Computed values

Q: What does r2SCAN ΔSCF on r2SCAN+rVV10 geometries give for a Br atom (bonded to H, and to Zr of the surface) of intact adsorbed HBr on hydroxylated monoclinic ZrO2(-111), with 4.5 bridging OH per nm² (coverage 0.75 per nm²) (remark: its lab check passed, but had no case like this; at best metastable, as a reacted form is lower)?
A: The core-level Br 3d5/2 binding energy (from the vacuum level of the adsorbate-free surface, calibrated to one measured line) is 76.39 eV.